Within HSE, the point defect Li_Al in purple plague (AuAl2) (1 in 32) (remark: doubtful) is found to have a density of states within about 0.4 eV of the Fermi level of 0.311 states/eV per atom.
The point defect Te_Ta× (6-fold site) in TaWS3Te in P1 (24-atom cell) was studied in HSE, where its density of states within about 0.4 eV of the Fermi level equals 0.280 states/eV per atom.